DFT results

| crystal | symmetry | functional | volume per atom [Å³/atom] |
|---|---|---|---|
| BeZn2Te3 | #44 | r²SCAN+rVV10 | 26.1 |